Task: estimate the PBEsol result for P substituting for C (P_C) in Zr4Al2CS [#164] (1 out of 4).
Answer: substitution energy E_sub -0.4 eV

Task: estimate the LDA result for Al substituting for Cd (Al_Cd) in ordered Cd0.5Zn0.5S [#115] (1 out of 8).
Answer: substitution energy E_sub -0.1 eV